DFT results

Calculations on the monoclinic Hf₅YN₆(010) surface (C2/m, no. 12) (thickness t = 9.6 Å) with vdW-DF-cx (remark: doubtful: it includes the strain energy of another functional's geometry) yield a surface energy of 3.52 J/m2.